With rev-vdW-DF2, we obtain for SiH2Cl2 adsorbed on Si-terminated IrSi(011) (axes b < a < c) precovered with 2.5 CH2CHCH2 per nm² (slab area 1.57 × 10⁻¹⁴ cm² per cell) a Cl-Si bond length within the adsorbate of 2.06 Å and a longest Si-H bond length within the adsorbate of 1.49 Å.